Within rev-vdW-DF2, CH3CHCH2/Ru(10-15) (remark: this method missed its lab check) is found to have a binding energy to the surface (negative if bound) of -1.81 eV and a formation energy referenced to gas-phase CH4 and H2 of 1.02 eV.

Within a mean-field microkinetic model on optB88-vdW//rev-vdW-DF2 (worse than guessing on published processes), thermal ALD of RuAl on Al-terminated RuAl(100) from [RuCl2(CO)3]2, then Al(CH3)2Cl, then H2 (doses: 10 Pa for 2 s then 100 Pa for 10 s then 100 Pa for 10 s, with 5 s purges) (remark: this model missed its lab check; growth from the precursor alone may be false; the model has no sink for the precursor's carbon, so any that stays limits growth; saturation is unsure, as dense layers rebuild the surface; no growth of RuAl, with solid C favoured; that may be false, as this functional puts deposition too far uphill) is found to have a net per-cycle Al growth at 100 °C of 0.00 atoms/nm², a net per-cycle Ru growth at 100 °C of 0.00 atoms/nm², a net per-cycle Al growth at 200 °C of 0.00 atoms/nm², a net per-cycle Ru growth at 200 °C of 0.00 atoms/nm², a net per-cycle Al growth at 300 °C of 0.00 atoms/nm² and a net per-cycle Ru growth at 300 °C of 0.00 atoms/nm².

HfN (amorphous) (formed by rapid cooling of the melt) was studied in r2SCAN on PBEsol geometries (remark: a learned potential made the glass), where its Fermi-level density of states equals 0.27 states/(eV atom) and its energy above the Fm-3m crystal equals 0.441 eV/atom.

The reaction C5H9O2* + H2 → tBuCOOH + H* at a full inhibitor layer of pivalic acid (bound by tBuCOOH + OH* → C5H9O2* + H2O; 3.6 per nm²) on amorphous Al2O3 with 7.2 OH per nm² (1.11 nm² cell, gas at 10 Pa) was studied in transition-state theory on optB88-vdW//r2SCAN+rVV10 (remark: r2SCAN+rVV10 missed its lab check on layers' densities and losses; a higher saddle may lie on the way; one patch of a glass that a learned potential made; the slab has a lower form), where its Arrhenius Ea of the reaction from the adsorbed state at 250 °C equals 1.40 eV, its log10 of the surface reaction rate constant relative to the adsorbed state, k in s⁻¹, T = 250 °C equals -4.4, its log10 of the back-reaction rate constant in s⁻¹ at 250 °C equals 10.8 and its log10 of the reaction probability at 250 °C equals -20.6.

An In atom (bonded to 6 O at 2.09 to 2.35 Å) in a-InGaZnO4 model prepared by cooling at 270 K/ps (non-defective cell, melt-quench realization 1) was studied in HSE06 on r2SCAN geometries (remark: such values missed their lab check, which had only other elements; a learned potential made the glass), where its quadrupole coupling constant C_Q of ¹¹⁵In equals 133 MHz.

Within r2SCAN+rVV10, EtSH adsorbed on hydroxylated monoclinic HfO2(001), with 7.6 bridging OH per nm² (coverage 0.95 × 10¹⁴ cm⁻², molecular state) is found to have a Bader charge on the adsorbate (net, positive for electron loss) of 0.07 e and a vacuum energy level shift on adsorption of -0.66 eV.

Within rev-vdW-DF2, an ordered monolayer of the thiol C10H5F17S (R-SH → RS* + ½ H2, R = 1H,1H,2H,2H-perfluorodecyl) on pristine TiN(100) (remark: not checked against measurements; a small difference, which magnifies errors) is found to have a reaction energy ΔEr per molecule inserted into the monolayer (from 2.80 to 3.20 molecules/nm², negative if downhill) of -2.1 eV and a reaction energy ΔEr per molecule inserted into the monolayer (from 3.20 to 3.74 molecules/nm², negative if downhill) of -1.0 eV.

Within PBEsol (partly with r2SCAN force constants) + T-matrix and Boltzmann transport, a sodium interstitial defect in zincblende BP (charge state +1, free-carrier scattering neglected, defect concentration 1 × 10²⁰ cm⁻³) (remark: the same calculation in r2SCAN missed its lab check on dopants that give free carriers) is found to have a lattice thermal conductivity at room temperature with defect scattering from force-constant changes only (defect mass neglected) of 290 W/m·K.

Within CCSD(T)//ωB97X-D3(BJ), electron-impact cracking of GeClI gas to GeI⁺ + Cl + 2e⁻ (remark: not checked against measurements) is found to have a thermochemical reaction threshold ΔE(0 K) of 11.07 eV.

Within B3LYP-D4/C-PCM, the intermediate in the aqueous cleavage of the Mo-O bond of MoO2(OH)-OMoO2OH (a cluster model of MoO3) by HF2⁻ with NH4⁺ (3 further explicit waters, etchant at 1 mol/L, its parts already together, a path on which the metal first binds the new group; at this point: with the bond whole and a new group other than water on the metal) is found to have a d(Mo–O) for the bond to the leaving group of 1.926 Å, a Mo–F distance to the incoming group of 2.031 Å and an angle between the newly formed bond and the leaving-group bond of 81 deg.

Within HSE06, tetragonal ZrO2 (P42/nmc) (fully relaxed cell) (remark: the same calculation in r2SCAN+rVV10 missed its lab check) is found to have an orientationally averaged static dielectric constant, clamped cell of 52.3, a minimum principal value of the static relative permittivity tensor at fixed strain of 18.3, an intermediate principal value of the clamped static dielectric tensor of 69.3 and a maximum principal static dielectric constant, strain-clamped of 69.3.

MoCl5 adsorbed on a full inhibitor layer of (dimethylamino)trimethylsilane (bound by SiMe3(NMe2) + H* → SiC3H9* + C2H7N; 2.0 per nm²) on β-Si3N4(0001) with 6.0 OH and 6.0 NH per nm² (1.50 nm² cell) was studied in transition-state theory on optB88-vdW//r2SCAN+rVV10 (remark: not checked against measurements; the slab has a lower form; with estimated vibrations), where its log10 of the first-order rate constant for molecular desorption in s⁻¹ at 250 °C equals 12.2.

A complex of an oxygen vacancy and a zirconium atom occupying a silicon lattice site in alpha-quartz SiO2 (charge +1, spin 1/2, about C1 symmetry, nucleus: O with 2 Si at 1.61 Å, 3.77 Å from the atom with the most spin) was studied in DD-PBE0 on HSE06 geometries (remark: this charge is never the stable one), where its ¹⁷O Fermi contact term equals -2.04 MHz, its electron–nuclear dipolar coupling constant T for ¹⁷O (A∥ = A_iso + 2T) equals -0.48 MHz, its nuclear quadrupole coupling constant of ¹⁷O equals -5.26 MHz and its N↑ − N↓ in the atom's Voronoi cell equals 0.003 electrons.

The reaction Hf(NEtMe)4 → C12H31HfN4* + H* (by C-H scission, with further changes of bonds; Hf(NEtMe)4 = tetrakis(ethylmethylamido)hafnium) on bare C54-TiSi2(001) slab (supercell area of 1.57 nm²) was studied in r2SCAN+rVV10 (remark: other bonds change too; the slab has a lower form), where its Bader charge of the reacting Ti atom at the transition state equals 1.28 e, its Bader charge of the reacting C atom at the transition state equals 0.56 e and its Bader charge of the reacting H atom at the transition state equals -0.43 e.

amidine formation on Rh(111) via Me-amd(ad) + CH3CH2OH(ad) → HMe-amd(ad) + CH3CH2O(ad) (HMe-amd: N,N'-dimethylacetamidine, Me-amd: N,N'-dimethylacetamidinate) was studied in RPBE//rev-vdW-DF2, where its activation barrier from reactants adsorbed at infinite separation equals 0.76 eV.

The reaction O-H* + HfCl4 → O-HfCl3* + HCl at a full inhibitor layer of bis(dimethylamino)dimethylsilane (bound by SiMe2(NMe2)2 + H* → SiC4H12N* + C2H7N; 3.1 per nm²), less one molecule per cell, on amorphous Ta2O5 with 4.7 OH per nm² (1.27 nm² cell, gas at 10 Pa) was studied in transition-state theory on HSE06-D3(BJ)//r2SCAN+rVV10 (remark: not checked against measurements; one patch of a glass that a learned potential made; other bonds change too; the slab has a lower form; with estimated vibrations), where its common logarithm of the net per-site reaction rate in s⁻¹ at 150 °C, competition from other reactions ignored equals 3.5, its common logarithm of the net per-site reaction rate in s⁻¹ at 250 °C, competition from other reactions ignored equals 2.8 and its common logarithm of the net per-site reaction rate in s⁻¹ at 350 °C, competition from other reactions ignored equals 2.2.

Within r2SCAN+rVV10//rev-vdW-DF2, BH2I(a) → BHI(a) + H(a) on the Mo(111) facet (remark: the same calculation in rev-vdW-DF2 missed its lab check; the path may rise further; only an estimate, as no saddle converged; a reactant or product has no intact minimum; further bonds break past the saddle) is found to have a saddle-point energy with respect to the gaseous reactant of -0.69 eV.

Within harmonic transition-state theory on r2SCAN+rVV10//rev-vdW-DF2, SiBrCH3(a) → SiCH3(a) + Br(a) on the Si-terminated (112) face of the tetragonal polymorph of MoSi2 (remark: the same calculation in rev-vdW-DF2 missed its lab check on barriers) is found to have a log10 of the forward rate constant in s⁻¹ at 200 °C of 9.7, a log10 of the forward rate constant in s⁻¹ at 300 °C of 10.2 and a log10 of the forward rate constant in s⁻¹ at 400 °C of 10.5.

Within scalar-relativistic r2SCAN, an isolated Cu⁰–Ag⁰ atom pair (lowest-lying state found, central collision (b = 0), energy in the centre-of-mass frame) (remark: not checked against measurements) is found to have a r_min at 1000 eV of 0.614 Å and a r_min at 3000 eV of 0.4435 Å.

Within transition-state theory on rev-vdW-DF2//r2SCAN+rVV10, the reaction AsH3 → AsH2* + H* on pristine Si(100) with tilted dimers in a p(2×2) arrangement (in-plane cell area 1.18 nm², pressure of the gas 10 Pa) (remark: this method missed its lab check on sticking probabilities; a by-product's leaving isn't counted; a lower path may exist) is found to have a common logarithm of the net per-site reaction rate in s⁻¹ at 150 °C, competition from other reactions ignored of 4.5, a common logarithm of the net per-site reaction rate in s⁻¹ at 250 °C, competition from other reactions ignored of 4.4, a common logarithm of the net per-site reaction rate in s⁻¹ at 350 °C, competition from other reactions ignored of 3.6 and a common logarithm of the net per-site reaction rate in s⁻¹ at 450 °C, competition from other reactions ignored of 1.6.

Within PBEsol (partly with r2SCAN force constants) + T-matrix and Boltzmann transport, a silicon atom occupying a gallium lattice site in GaAs (charge state +1, free-carrier scattering neglected) (remark: the same calculation in r2SCAN missed its lab check on dopants that give free carriers; the defect's scattering is probably a little low) is found to have a lattice thermal conductivity at room temperature for a defect concentration of 1 × 10¹⁷ cm⁻³ of 35.9 W/m·K, a lattice component of the thermal conductivity at room temperature with 1 × 10¹⁸ defects per cm³ of 35.9 W/m·K, a kL (300 K, defect conc. 1e19 cm⁻³) of 35.2 W/m·K, a κL at room temperature with 1 × 10²⁰ defects/cm³ of 30.5 W/m·K and a lattice thermal conductivity κL (300 K, 1e21 defects/cm³) of 18.6 W/m·K.

Within r2SCAN+rVV10, 180° domain wall on (010) in ferroelectric orthorhombic Pca2_1 Hf0.5Zr0.5O2 with Y substituted for Hf at the wall (with the tetragonal pattern kept and the polar layers in register, cations ordered in planes that alternate along c, at +1% biaxial strain across the polar axis, charge -1, defect at (0, 0, 0) of the non-polar parent's cell, one defect per 53 Å² of wall) is found to have a shortest bond length of Y at its most favorable position at the domain wall of 2.17 Å, a Bader charge on Y at the lowest-energy domain-wall site of 2.25 e, a shortest yttrium bond in the energetically preferred domain of 2.17 Å and a Bader partial charge of the yttrium atom in its preferred domain of 2.25 e.

Within r2SCAN-D4//ωB97X-D3(BJ), the gas-phase dissociative electron attachment e⁻ + AlH3(NH3) → AlH2(NH3)⁻ (as loosely held pieces) + H (remark: not checked against measurements) is found to have a thermochemical reaction threshold ΔE(0 K) of 3.40 eV.

Within r²SCAN, an H atom (neighbours In at 1.83 Å (which has 4 O), In at 2.10 Å (4 O); nearest O at 2.75 and 2.87 Å) at an O vacancy holding one H (charge +1; as H on metal; the missing O was bonded to 3 In; nearest metals In at 2.1 Å, In at 2.1 Å, In at 2.6 Å, In at 3.3 Å and Zn at 3.5 Å) in a-InGaZnO (In:Ga:Zn = 2:1:2) (remark: such values missed their lab check, which had only other elements; a learned potential made the glass) is found to have a ²H quadrupolar coupling constant (C_Q) of 0.055 MHz and a ηQ of 0.17.

polar orthorhombic (Pca21) ZrO2 with Be on 9.38% of the cation sites and compensating vacancies on 4.69% of the O sites (zero stress, single Zr29Be3O61 SQS, homogeneous polarization switching via the tetragonal phase) was studied in r2SCAN+rVV10 (remark: not checked against measurements; a more distorted form of the stress-free polar phase is lower; the tetragonal structure is distorted; the reversed state isn't stable), where its energy barrier to the tetragonal phase equals 11.4 meV per formula unit.

One N2 molecule in a-BN (sp²) was studied in rev-vdW-DF2 on r2SCAN+rVV10 geometries (remark: not checked against measurements; the glass is a bond-switching model; for the intact gas, which may also react with the glass), where its incorporation energy at the lowest-energy site (relative to the isolated gas species, negative if bound, median of 5 supercells) equals -0.27 eV.

F on O's site in α-quartz GeO2 (P3121) was studied in r2SCAN with HSE06 band edges (remark: this method missed its lab check on levels), where its ZPL energy for hole capture by the -1 charge state equals 3.63 eV, its lattice relaxation energy for hole capture by the -1 charge state equals 1.93 eV, its avg. phonon energy (h⁺ capture at q = -1) equals 36 meV, its classical barrier ΔEb for non-radiative hole capture in the -1 charge state equals 0.38 eV and its PL FWHM (300 K, hole capture, initial charge -1) equals 0.80 eV.

Within transition-state theory with Eckart tunneling on ωB97M-V//ωB97X-D3(BJ), the vapor-phase abstraction reaction of Ga(C2H5)3 with hydrogen atoms producing Ga(CH3CH)(C2H5)2 and H2 is found to have a log10 per-collision reaction probability (HPL, 100 °C) of -4.4, a log10 per-collision reaction probability (HPL, 200 °C) of -3.9, a log10 per-collision reaction probability (HPL, 300 °C) of -3.5 and a log10 per-collision reaction probability (HPL, 400 °C) of -3.2.

In-doped layered hexagonal GaN (41.7% of cation sites, layers held flat) (fully relaxed Ga28In20N48 supercell, one special quasi-random structure) was studied in LDA (remark: the same calculation in HSE06 missed its lab check), where its calculated bandgap (counting any defect levels) equals 0.85 eV.

Within PBE0-D3(BJ)/SMD//B3LYP-D4, the aqueous cleavage of the Si-H bond of Si(OSiH3)3-H (a cluster model of silicon's native oxide) by OH⁻ with N(CH3)4⁺ (3 additional explicit water molecules, 1 M preassociated etchant, associative pathway) (remark: this method missed its lab check) is found to have a reactant-complex free energy at 25 °C, referenced to the free reactants of 32.4 kJ mol⁻¹, a Gibbs energy of activation Δ‡G for TS1 measured from the isolated reactants (formation of the Si-O bond, 25 °C) of 49.9 kJ mol⁻¹, a free energy of intermediate 1 (adduct) at 25 °C with respect to the separated reactants of -0.8 kJ mol⁻¹, a Gibbs free energy of TS2 (Si–H bond cleavage) relative to the separated reactants at 25 °C of 40.4 kJ mol⁻¹, a relative free energy of the bond-cleaved second intermediate bearing a new group on its center (25 °C, sum of isolated reactants set to zero) of 10.4 kJ mol⁻¹ and a free energy of the third activated complex (H transfer) relative to the sum of the individual reactant free energies at 25 °C of 31.8 kJ mol⁻¹.

Within HSE06 on r2SCAN+rVV10 geometries, Nb-doped 2H-MoSe2 (P63/mmc, 12.5% of Mo sites substituted, 2.0×10²¹ cm⁻³) (bulk layered material, ordered neutral dopants, lattice constants fixed at pristine r2SCAN+rVV10 values, SOC neglected) (remark: this method missed its lab check) is found to have a calculated shift in bandgap energy from the undoped to the doped crystal (host-like band edges) of -0.160 eV.

Within PBEsol ΔSCF on r2SCAN+rVV10 geometries, a Cl atom (bonded to Si, and to Ir of the surface; Cl-Si 2.43 Å, Cl-surface Ir 2.42 Å; one of 2 alike) of intact adsorbed SiHCl3 on bare Ir(111) (coverage 0.98 per nm²) (remark: its lab check passed, but had no case like this; partly dissociated, with a bond stretched by over 18%; at best metastable, as a reacted form is lower) is found to have an EB(Cl 2p3/2) (EF = 0, calibrated to one experimental line) of 198.18 eV.